Simulation summary

rev-vdW-DF2 run on reaction Hf(N(CH3)2)2(NH3)(Cp)* → Hf(N(CH3)2)2(Cp)* + NH3* on Hf/N-terminated HfN(100) finished: length of the breaking Hf-N bond in the transition state = 3.50 Å, absolute value of the transition-state imaginary frequency, frozen slab = 79 cm⁻¹, net QTAIM charge on the adsorbate in the transition state = -0.74 e, zero-point energy contribution to the forward activation barrier = -0.05 eV